{"compound": "PtCo5Al6", "space_group": "Cmmm, orthorhombic", "system": "at 2 GPa", "method": "r2SCAN", "lattice parameter a [Å]": 4.046, "lattice parameter b [Å]": 12.14, "lattice constant c [Å]": 5.758, "mass density [g/cm³]": 7.653, "⟨d_NN⟩ [Å]": 2.438, "min. Co–1NN distance [Å]": 2.420}